CrFeBr4 (space group #43) was studied in a test of r²SCAN+U+rVV10's magnetic order (no splitting calculated), where its HSE06-calculated average altermagnetic (AM) splitting of opposite-spin bands equals 0.000 eV.